r2SCAN meta-GGA run on m-HfO₂, interstitial copper paired with a scandium atom occupying a hafnium lattice site, net spin 1 μB at charge +1 and 0 μB at charge 0 (remark: such barriers missed their lab check, and real ones can be far lower) finished: height of the crossing point above the initial-state minimum in the configuration coordinate diagram, electron capture at q = +1 = 0.76 eV, activation barrier for capture of an electron at charge +1, Marcus model = 0.22 eV